Simulation summary

Sr2Ni5Cu12 [R-3m] was studied in r²SCAN, where its average partial charge on strontium by Bader partitioning equals 1.34 e, its average partial charge on nickel by Bader partitioning equals -0.16 e and its average partial charge on copper by Bader partitioning equals -0.16 e.

CrRh2Ir5 [I4/mmm] was studied in r²SCAN, where its average partial charge on chromium by Bader partitioning equals 1.15 e, its average partial charge on rhodium by Bader partitioning equals 0.08 e and its average partial charge on iridium by Bader partitioning equals -0.26 e.

Within r²SCAN, CrMnFe [I4mm] is found to have an average partial charge on chromium by Bader partitioning of 0.30 e, an average partial charge on manganese by Bader partitioning of 0.03 e and an average partial charge on iron by Bader partitioning of -0.32 e.

Within r²SCAN, Y4AlTe [Pnma] is found to have an average partial charge on yttrium by Bader partitioning of 1.12 e, an average partial charge on aluminum by Bader partitioning of -2.68 e and an average partial charge on tellurium by Bader partitioning of -1.79 e.

BaCrSe3 [C2221] was studied in r2SCAN+rVV10, where its average partial charge on barium by Bader partitioning equals 1.50 e, its average partial charge on chromium by Bader partitioning equals 1.21 e and its average partial charge on selenium by Bader partitioning equals -0.90 e.

Sr2Rh5Sn4 [Fmmm] was studied in r²SCAN, where its average partial charge on strontium by Bader partitioning equals 1.43 e, its average partial charge on rhodium by Bader partitioning equals -0.83 e and its average partial charge on tin by Bader partitioning equals 0.32 e.

Within r²SCAN, V2Ir5Pt [Amm2] is found to have an average partial charge on vanadium by Bader partitioning of 1.40 e, an average partial charge on iridium by Bader partitioning of -0.45 e and an average partial charge on platinum by Bader partitioning of -0.57 e.

Within r²SCAN, LaPtAg2 [Cmcm] is found to have an average partial charge on lanthanum by Bader partitioning of 1.62 e, an average partial charge on platinum by Bader partitioning of -1.01 e and an average partial charge on silver by Bader partitioning of -0.30 e.

Within r²SCAN, BaIrAl4 [Pmma] is found to have an average partial charge on barium by Bader partitioning of 1.15 e, an average partial charge on iridium by Bader partitioning of -5.11 e and an average partial charge on aluminum by Bader partitioning of 0.99 e.

Rb3UF8 [I4/mmm] was studied in r2SCAN+U, where its average partial charge on rubidium by Bader partitioning equals 0.92 e, its average partial charge on uranium by Bader partitioning equals 3.20 e and its average partial charge on fluorine by Bader partitioning equals -0.74 e.

Rb3LiSc2Cl9 [P-3m1] was studied in r2SCAN+rVV10, where its average partial charge on rubidium by Bader partitioning equals 0.88 e, its average partial charge on lithium by Bader partitioning equals 0.92 e, its average partial charge on scandium by Bader partitioning equals 1.83 e and its average partial charge on chlorine by Bader partitioning equals -0.80 e.

Within r2SCAN+rVV10, RbPSe6 [Pca2_1] is found to have an average partial charge on rubidium by Bader partitioning of 0.83 e, an average partial charge on phosphorus by Bader partitioning of 0.48 e and an average partial charge on selenium by Bader partitioning of -0.22 e.

HfTi6In [Amm2] was studied in r²SCAN, where its average partial charge on hafnium by Bader partitioning equals -0.32 e, its average partial charge on titanium by Bader partitioning equals 0.28 e and its average partial charge on indium by Bader partitioning equals -1.34 e.

antiperovskite Fe3SnN was studied in r²SCAN, where its average partial charge on iron by Bader partitioning equals 0.51 e, its average partial charge on tin by Bader partitioning equals -0.02 e and its average partial charge on nitrogen by Bader partitioning equals -1.50 e.

Within r2SCAN+rVV10, Rb3CuTe2 [R-3c] is found to have an average partial charge on rubidium by Bader partitioning of 0.78 e, an average partial charge on copper by Bader partitioning of -0.05 e and an average partial charge on tellurium by Bader partitioning of -1.14 e.

Within r²SCAN, Sr3Os2O10 [C2/m] is found to have an average partial charge on strontium by Bader partitioning of 1.68 e, an average partial charge on osmium by Bader partitioning of 2.67 e and an average partial charge on oxygen by Bader partitioning of -1.04 e.

Ti2Rh9Pd [P4/mmm] was studied in r²SCAN, where its average partial charge on titanium by Bader partitioning equals 1.57 e, its average partial charge on rhodium by Bader partitioning equals -0.34 e and its average partial charge on palladium by Bader partitioning equals -0.07 e.

Within r²SCAN, SrMg2Cu2 [C2/m] is found to have an average partial charge on strontium by Bader partitioning of 1.31 e, an average partial charge on magnesium by Bader partitioning of 0.96 e and an average partial charge on copper by Bader partitioning of -1.61 e.

Ni3PdCu [C2/m] was studied in r²SCAN, where its average partial charge on nickel by Bader partitioning equals 0.08 e, its average partial charge on palladium by Bader partitioning equals -0.36 e and its average partial charge on copper by Bader partitioning equals 0.12 e.

ZnWO4 [P2/c] was studied in r²SCAN, where its average partial charge on zinc by Bader partitioning equals 1.46 e, its average partial charge on tungsten by Bader partitioning equals 3.11 e and its average partial charge on oxygen by Bader partitioning equals -1.14 e.

Within r2SCAN+rVV10, Ba2BiTaS6 [C2/m] is found to have an average partial charge on barium by Bader partitioning of 1.54 e, an average partial charge on bismuth by Bader partitioning of 1.45 e, an average partial charge on tantalum by Bader partitioning of 2.25 e and an average partial charge on sulfur by Bader partitioning of -1.13 e.

Within r²SCAN, TbPtGa [Pnma] is found to have an average partial charge on terbium by Bader partitioning of 1.63 e, an average partial charge on platinum by Bader partitioning of -1.73 e and an average partial charge on gallium by Bader partitioning of 0.10 e.

Within r²SCAN, Sr2Pd3AuSi4 [P-4m2] is found to have an average partial charge on strontium by Bader partitioning of 1.39 e, an average partial charge on palladium by Bader partitioning of -0.71 e, an average partial charge on gold by Bader partitioning of -0.96 e and an average partial charge on silicon by Bader partitioning of 0.08 e.

NiPt3 [Pnma] was studied in r²SCAN, where its average partial charge on nickel by Bader partitioning equals 0.53 e and its average partial charge on platinum by Bader partitioning equals -0.18 e.

Ba2Ca3Pd2 [C2/m] was studied in r²SCAN, where its average partial charge on barium by Bader partitioning equals 0.84 e, its average partial charge on calcium by Bader partitioning equals 0.92 e and its average partial charge on palladium by Bader partitioning equals -2.21 e.

Sc5HfIn6 [Immm] was studied in r²SCAN, where its average partial charge on scandium by Bader partitioning equals 1.25 e, its average partial charge on hafnium by Bader partitioning equals 0.69 e and its average partial charge on indium by Bader partitioning equals -1.16 e.

CeOBr2 [P63/mmc] was studied in r2SCAN+rVV10, where its average partial charge on cerium by Bader partitioning equals 2.22 e, its average partial charge on oxygen by Bader partitioning equals -1.14 e and its average partial charge on bromine by Bader partitioning equals -0.54 e.

Within r2SCAN+U, Rb2GaNp3O12 [C2/m] is found to have an average partial charge on rubidium by Bader partitioning of 0.92 e, an average partial charge on gallium by Bader partitioning of 2.07 e, an average partial charge on neptunium by Bader partitioning of 2.91 e and an average partial charge on oxygen by Bader partitioning of -1.05 e.

C6H4Cl2CoN2 [Pnma] was studied in r2SCAN+rVV10, where its average partial charge on cobalt by Bader partitioning equals 1.25 e, its average partial charge on carbon by Bader partitioning equals 0.36 e, its average partial charge on nitrogen by Bader partitioning equals -1.29 e, its average partial charge on hydrogen by Bader partitioning equals 0.13 e and its average partial charge on chlorine by Bader partitioning equals -0.66 e.

Within r²SCAN, TiTa2Ir9 [P4/mmm] is found to have an average partial charge on titanium by Bader partitioning of 1.65 e, an average partial charge on tantalum by Bader partitioning of 1.79 e and an average partial charge on iridium by Bader partitioning of -0.58 e.

BaCaSi2 [Amm2] was studied in r²SCAN, where its average partial charge on barium by Bader partitioning equals 1.09 e, its average partial charge on calcium by Bader partitioning equals 1.34 e and its average partial charge on silicon by Bader partitioning equals -1.22 e.

Rb2NaPuOF5 [I4mm] was studied in r2SCAN+U, where its average partial charge on rubidium by Bader partitioning equals 0.90 e, its average partial charge on sodium by Bader partitioning equals 0.90 e, its average partial charge on plutonium by Bader partitioning equals 2.50 e, its average partial charge on oxygen by Bader partitioning equals -1.17 e and its average partial charge on fluorine by Bader partitioning equals -0.81 e.